Calculated properties

CuAu-I ordered InGaAs2(1 0 0), top layer GaAs, then InAs, from the bulk band edges / HSE06 / electron affinity: 4.57 eV
ZnIn2SnSb4(0 0 1) (#121), top layer half a layer of Sb, then 2 In, from the bulk band edges / r²SCAN+rVV10 / electron affinity: 4.49 eV
Ba2TiS4(0 0 1) (#11), top layer Ba, then S, from the bulk band edges / HSE06 / electron affinity: 1.66 eV
Na2RuO3 (C2/c), (010) surface, ending in Na3RuO4 over 2 O, from the bulk band edges / r2SCAN / electron affinity: 2.53 eV
MnGa2Se4(1 1 0) (#111), top layer half a layer of MnSe2, then Se, from the bulk band edges / r²SCAN+rVV10 / electron affinity: 4.95 eV
Ga4NbO8(0 1 0) (#12), top layer Ga4NbO8, then Ga4NbO8, from the bulk band edges / r2SCAN / electron affinity: 4.19 eV
Mg3Sn2O7(1 1 0) (#36), top layer O, then Sn, from the bulk band edges / r2SCAN / electron affinity: 4.12 eV
GSO (Gd2SiO5), (1 0 -1) facet, top layer O, then 2 O, from the bulk band edges / HSE06 / electron affinity: 1.02 eV
chalcopyrite ZnSiAs2(1 1 0) (#122), top layer ZnSiAs2, then ZnSiAs2, from the bulk band edges / HSE06 / electron affinity: 3.63 eV
Ba2MgAs2(1 3 0) (#36), top layer Ba, then Mg, from the bulk band edges / r²SCAN+rVV10 / electron affinity: 1.90 eV
Ca2CrVO7 (Cm), (20-1) surface, ending in O over 2 O, from the bulk band edges / r²SCAN+U / electron affinity: 5.37 eV
CaYCuSe2S(0 1 0) (#63), top layer Ca, then 2 Se, from the bulk band edges / HSE06 / electron affinity: 2.13 eV
Au3SnP7(0 1 0) (#11), top layer half a layer of AuSnP, then Au, from the bulk band edges / HSE06 / electron affinity: 4.22 eV
SrRu2O6(10-12) (#193), top layer 2 O, then Ru, from the bulk band edges / HSE06 / electron affinity: 4.77 eV
Cs3(HSeO4)(SeO4) (P21/m), (001) surface, ending in O over Cs, from the bulk band edges / r2SCAN / electron affinity: 1.67 eV
ilmenite-type ZnGeO3 (R-3), (10-14) surface, ending in O over 2 O, from the bulk band edges / HSE06 / electron affinity: 4.42 eV
NH4BePO4(0 1 0) (#33), top layer H, then O, H and N, from the bulk band edges / r2SCAN / electron affinity: 0.81 eV
Pb7SnTe8 (Fm-3m), (311) surface, ending in half a plane of Pb over 4 Te, from the bulk band edges / HSE06 / electron affinity: 3.57 eV
Ag2TeO4(0 0 1) (#15), top layer half a layer of Ag, then O, from the bulk band edges / HSE06 / electron affinity: 5.36 eV
Cs3MnO3(0 1 0) (#2), top layer Cs, then Cs and 2 O, from the bulk band edges / r²SCAN+U (remark: The ionisation energy lies outside the usual range, so it may be wrong) / electron affinity: -0.79 eV
Sr14Al8Ge3(01-12) (#148), top layer Al, then Sr, from the bulk band edges / HSE06 / electron affinity: 2.44 eV
YB3O6 (Ibam), (011) surface, ending in O over O and B, from the bulk band edges / HSE06 / electron affinity: 1.97 eV
Ba2CoWO6 (Fm-3m), (100) surface, ending in O over 2 Ba, from the bulk band edges / r²SCAN+U / electron affinity: 0.94 eV
Cu3Mo2O9(1 2 1) (#2), top layer half a layer of O, then Cu, from the bulk band edges / r2SCAN / electron affinity: 5.63 eV